DFT results

TiW in Cmmm, (100) surface, 7.8 Å film
functional: DFT (LDA)
work function: 4.03 eV